crystal & symmetry & case & theory & electronic density of states near the Fermi level (within about 0.4 eV) [states/eV per atom] \\
\hline
Ti2AlC MAX phase & P63/mmc & Sb substituting for Ti, 1 in 16 & LAK & 0.364 \\